Simulation summary

Crystal	System	Theory	Remark	Result
Si dangling bond (backed by three O) near the interface of SiO2 on Si(001) under 1.5% biaxial tension	3.6 Å into the amorphous SiO2 from interface 2, total charge 0, reaction: Si• + H2 → Si-H + H	LC-ωPBE	one path at one site in one model; the same calculation in HSE06 missed its lab check	forward energy barrier 0.52 eV; E_a,rev 0.26 eV; reaction energy, ΔE 0.26 eV
N dangling bond (backed by two Si and one Ga) near the interface of Si3N4 on the polar faces of GaN	1.5 Å into the amorphous Si3N4 from interface 1, the Ga face, (0001), of GaN against Si3N4, total charge 0, reaction: N-H → bare N + H on a nearby anion	RPBE	one path at one site in one model; not checked against measurements	forward energy barrier 0.31 eV; E_a,rev 0.19 eV; reaction energy, ΔE 0.13 eV
Si dangling bond back-bonded to two Si and one O near the interface of the HfO2/SiO2/Si(001) stack	0.6 Å into the Si from interface 1, the upper (001) face of Si against SiO2, total charge 0, reaction: Si-H → bare Si + H in a nearby bond	HISS	one path at one site in one model; the same calculation in HSE06 missed its lab check	forward energy barrier 3.36 eV
normal Si-Si bond near the interface between Si(001) and Si4O5N2	1.0 Å into the Si from interface 1, total charge 0, reaction: Si-Si + NH3 → Si-NH2 + H-Si	DFT (r2SCAN)	one path at one site in one model; not checked against measurements	forward energy barrier 2.36 eV; E_a,rev 1.64 eV; reaction energy, ΔE 0.71 eV
defect-free In-O bonding site near the interface of an a-SiO2 film on a-InGaZnO4 (model 2)	0.4 Å into the amorphous SiO2 from interface 1, total charge 0, reaction: among the atoms of In-O + H2, a step that breaks H-H and forms In-H and O-H	HISS	one path at one site in one model; a more direct path may be much lower; not checked against measurements	forward energy barrier 1.68 eV; E_a,rev 0.39 eV
SiO2 on Si0.75Ge0.25(001) coherently strained to Si	Si dangling bond (backed by two Si and one Ge, a centre of the Pb family) near the interface, 0.9 Å into the Si0.75Ge0.25 from interface 1, total charge 0, reaction: Si-H + H2O → Si-OH + H2	DFT (r2SCAN)	one path at one site in one model; an end point may not be fully relaxed; the reactants have a lower arrangement; not checked against measurements	forward energy barrier 1.39 eV; reaction energy, ΔE -0.42 eV
a Ga dangling bond (backed by three N) near the interface of Si3N4 on the polar faces of Al0.25Ga0.75N	0.6 Å into the Al0.25Ga0.75N from interface 1, the metal face, (0001), of Al0.25Ga0.75N against Si3N4, total charge 0, reaction: among the atoms of Ga• + HF, a step that breaks Al-H and N-H and forms H-H	RPBE	one path at one site in one model; a more direct path may be much lower; a carrier stays in the bands, so the reacting atoms have another charge; not checked against measurements	forward energy barrier 0.84 eV; E_a,rev 0.04 eV
In dangling bond (back-bonded to two As and one O) near the HfO2/In-terminated InAs(001) interface	0.3 Å into the InAs from interface 1, the upper cation-terminated (001) face of InAs against HfO2, total charge 0, reaction: In• + H2 → In-H + H	hybrid DFT (HSE06)	one path at one site in one model; the released atom ends up bonded, not free; not checked against measurements	forward energy barrier 1.43 eV; E_a,rev 0.24 eV; reaction energy, ΔE 1.19 eV
first-layer C_Si antisite with one dangling bond and three C nearest neighbors close to the SiO2 interface on the polar surfaces of 4H-SiC (model 4)	0.9 Å into the 4H-SiC from interface 1, the Si face, (0001), of 4H-SiC against SiO2, total charge 0, reaction: C-H → bare C + H in a nearby bond	hybrid DFT (HSE06)	one path at one site in one model; this method missed its lab check	forward energy barrier 4.67 eV
ordinary oxygen site in the vicinity of the interface of amorphous HfO2 on amorphous In3GaZn2O8	6.4 Å into the amorphous In3GaZn2O8 from interface 1, total charge +1, reaction: O-H → H on another O, sought towards the channel's middle	hybrid DFT (HSE06)	one path at one site in one model; an end point may not be fully relaxed; may include a change elsewhere in the stack; not checked against measurements	forward energy barrier 0.36 eV; E_a,rev 0.02 eV; reaction energy, ΔE 0.34 eV
Ge dangling bond back-bonded to three O atoms near the GeO2/Ge(111) interface	5.9 Å into the amorphous GeO2 from interface 2, total charge 0, reaction: Ge• + H2 → Ge-H + H	HISS	one path at one site in one model; not checked against measurements	forward energy barrier 1.01 eV; E_a,rev 0.17 eV; reaction energy, ΔE 0.85 eV
an O vacancy near the interface of amorphous Al2O3 on bixbyite In2O3(001)	4.8 Å into the bixbyite In2O3 from interface 2, total charge 0, reaction: the O vacancy + H2 → 2 H on its cations	RPBE	one path at one site in one model; not checked against measurements	forward energy barrier 0.70 eV; E_a,rev 1.20 eV; reaction energy, ΔE -0.50 eV